G0W0@r2SCAN (with r2SCAN's spin-orbit coupling added) run on cubic Cs2NaAsBr6 (No. 225) finished: calculated direct bandgap Eg,dir (G0W0 with SOC) = 4.36 eV, calculated difference between the direct and fundamental band gaps (G0W0+SOC) = 0.24 eV
r2SCAN+rVV10 run on Sr3GeS4 (Pmn21) finished: E_f = -1.91 eV per atom
r2SCAN+rVV10 run on orthorhombic CaTaO2N (No. 26) finished: average volume per atom = 12.2 Å3/atom
r2SCAN+rVV10 run on monoclinic PN9S(100) surface (No. 14) finished: surface formation energy = 0.09 J m⁻²
DFT-HSE06 run on La2(CN2)3 (C2/m) finished: calculated minimum direct band gap = 3.84 eV, calculated fundamental gap including spin–orbit effects = 3.80 eV
DFT-r2SCAN run on delafossite LaCuO2 (R-3m), neutral O vacancy, O-rich finished: E_f = 5.39 eV
DFT-r2SCAN run on Y6CoTe2 (Amm2) finished: average volume per atom = 26.9 Å3/atom
DFT-r2SCAN run on Y11Ni4In9 (Cmmm) finished: bulk modulus K = 70 GPa
r2SCAN+rVV10 run on tetragonal NdVO4 finished: E_f = -3.29 eV per atom
r2SCAN+rVV10 run on orthorhombic Y3HgTe2 (No. 71) finished: calculated density = 6.98 g/cm3, energy relative to competing phases = 9 meV/atom, cohesive energy Ec = 4.39 eV per atom, DOS at the Fermi level = 0.38 per eV per atom
r2SCAN+rVV10 run on hexagonal Cs3OI (No. 194) finished: calculated density = 4.62 g/cm3, energy relative to competing phases = -63 meV/atom, cohesive energy Ec = 2.83 eV per atom
DFT-r2SCAN run on tetragonal Ta2Mo (No. 139) finished: average volume per atom = 17.1 Å3/atom